formula  space group  case  method  result
AgCu2MnSe4  P1  -  HSE06  theoretical energy band gap 0.0 eV
AuInS2  P42/m  -  HSE06+BSE  binding energy of the lowest Q = 0 exciton 0.789 eV; energy of the first bright exciton 3.406 eV; real part of the complex refractive index at 589 nm with excitonic effects 2.357
Ga3AlAs3Sb  R3m  (0001) in-plane biaxial strain of -2.4%  GFN1-xTB (tight binding)  strain-induced change in total energy 10.95 meV per atom; half-trace of the in-plane stress tensor (compression negative) -3.083 GPa
CH6N3O4Re  P-1  -  HSE06+D3(BJ)  strong-absorption onset (α = 10 μm⁻¹) 5.654 eV; 589 nm reflectivity 8.528 %; refractive index at 589 nm 1.825; imaginary refractive index (589 nm) 0.000; refractive index at 193 nm 1.524; imaginary refractive index (193 nm) 1.098
In2Al2As3Sb  R3m  -  r2SCAN  crystal density 4.824 g/cm³; average nearest-neighbor distance 2.557 Å; lattice constant a 4.237 Å; lattice constant c 41.87 Å; average As-site bond length (4 nearest neighbors) 2.574 Å
PbTe2  I4/mcm  -  HSE06  E_form -0.3 eV per atom
Ti2Rh4Ni2B  I4/mmm  -  BEEF-vdW  average DOS within approximately ±0.2 eV of the Fermi level 0.683 states/eV per atom
K4Ca4AsP3  P-1  -  BEEF-vdW  theoretical energy band gap 1.7 eV
Mo2RhAl  P4/mmm  -  OFR2  V/N 15 A^3/atom
Ba2ZnB2O6  R-3m  -  GW (G0W0 from PBE)  theoretical energy band gap 5.7 eV
NaO2Br  C2/c  -  v2-sregTM  electron band mass 0.75 m_e
C12H4N2Te2  P-1  -  rVV10  compression modulus 13 GPa
Ca8Rh  Fm-3m  -  PBEsol  E_form -0.1 eV per atom
AgNCO  P21/m  pressure: 3 GPa  GLLB-SC  electron band mass 1.40 m_e
NaCrS2  P-3m1  in the unit cell of NaRhS2  r2SCAN  Hill-averaged shear modulus G_H 45.17 GPa; Young's modulus E in the Hill approximation 111.4 GPa; C11 143.7 GPa; C12 41.19 GPa; C13 34.30 GPa; C33 121.8 GPa
V3Si2C2N3  R3m  -  PBEsol  magnetic moment per atom 0.0 μ_B/atom